DFT-r2SCAN run on C14 Ti2Ni3Si finished: formation enthalpy = -0.64 eV per atom
DFT-r2SCAN run on Ba2UO5 [C2/c] finished: density = 6.73 g/cc, E_compound − E_competing phases = -19 meV atom⁻¹, crystal binding energy relative to isolated atoms = 6.34 eV per atom
DD-r²SCANH with spin-orbit coupling run on BeSiAs2 [P-4m2] finished: calculated bandgap energy = 1.33 eV
DFT-HSE06 run on CsAg3Te2 [C2/m] finished: calculated bandgap energy = 1.08 eV